DFT results

With r2SCAN+rVV10, we obtain for tellurium tetrafluoride (TeF4) (#19) a rigidity modulus of 13 GPa and a Young's modulus of 32 GPa.
Calculations on iron diarsenide (FeAs2) (#58) with r2SCAN yield a rigidity modulus of 127 GPa and a Young's modulus of 297 GPa.
With r2SCAN+U, we obtain for BaV3O8 (P21/m) a rigidity modulus of 33 GPa and a Young's modulus of 86 GPa.
With r2SCAN+rVV10, we obtain for Hf2(CN2)N2 (P-3m1) a rigidity modulus of 26 GPa and a Young's modulus of 75 GPa.
With r2SCAN, we obtain for Y5Mg24 (I-43m) a rigidity modulus of 22 GPa and a Young's modulus of 57 GPa.
With r2SCAN, we obtain for ZrTiB4 (#191) a rigidity modulus of 250 GPa and a Young's modulus of 562 GPa.
Calculations on ZrNiPb (#216) with r2SCAN yield a rigidity modulus of 70 GPa and a Young's modulus of 177 GPa.
Calculations on Ca2SBr2 (#164) with r2SCAN yield a rigidity modulus of 10 GPa and a Young's modulus of 25 GPa.
With r2SCAN, we obtain for SrAu2Cd5 (#71) a rigidity modulus of 16 GPa and a Young's modulus of 45 GPa.
Calculations on Nb5N6 (#193) with r2SCAN yield a rigidity modulus of 165 GPa and a Young's modulus of 416 GPa.
With r2SCAN+U, we obtain for molybdenum dioxide (MoO2) (#62) a rigidity modulus of 78 GPa and a Young's modulus of 205 GPa.
With r2SCAN, we obtain for Co7Si (Fm-3m) a rigidity modulus of 86 GPa and a Young's modulus of 225 GPa.